Computed values

Calculations on BiIn₃Se₆ (C2/m, No. 12) with r²SCAN+rVV10 yield an energy of formation of -0.60 eV/atom.
With r²SCAN+rVV10, we obtain for RbGa₃Te₄ (Cm, No. 8) an energy of formation of -0.59 eV/atom.
Calculations on Ba₂BeAl₂Si₃O₁₂ (R3, No. 146) with r2SCAN yield an energy of formation of -3.18 eV/atom.
Calculations on Cs₂₀Ag₈BiCu₂Ta₉Te₄₀ (F222, No. 22) with r²SCAN+rVV10 yield an energy of formation of -0.77 eV/atom.
Calculations on Sc4Ru3Ga (Im-3m) with r2SCAN yield an energy of formation of -0.62 eV/atom.
With HSEsol, we obtain for Na₂GaAlSe₄ (I4̄2m, No. 121) an energy of formation of -1.07 eV/atom.
Calculations on AuCd₄ (I4/m, No. 87) with r²SCAN+rVV10 yield an energy of formation of -0.08 eV/atom.
With r2SCAN, we obtain for Sc6TiNb5O24 (P-1) an energy of formation of -3.31 eV/atom.
With r2SCAN, we obtain for TaInSi (P4/nmm) an energy of formation of -0.03 eV/atom.
Calculations on Ni₂CuGaAl₂ (P3̄m1, No. 164) with r2SCAN yield an energy of formation of -0.44 eV/atom.
Calculations on AgCu₂O₄ (C2/m, No. 12) with r2SCAN yield an energy of formation of -0.32 eV/atom.
With r²SCAN+U, we obtain for Ta2MoO6 (P-31m) an energy of formation of -2.73 eV/atom.
With r2SCAN, we obtain for Sm₂Ti₃O₉ (P3̄c1, No. 165) an energy of formation of -3.51 eV/atom.
With r2SCAN, we obtain for Fe₉Ni₁₆Ag₂Hg (P4/mmm, No. 123) an energy of formation of 0.33 eV/atom.
With rev-vdW-DF2, we obtain for Li2CuP (P63/mmc) an energy of formation of -0.59 eV/atom.
With r2SCAN, we obtain for BaIr₂ (P4₁32, No. 213) an energy of formation of -0.36 eV/atom.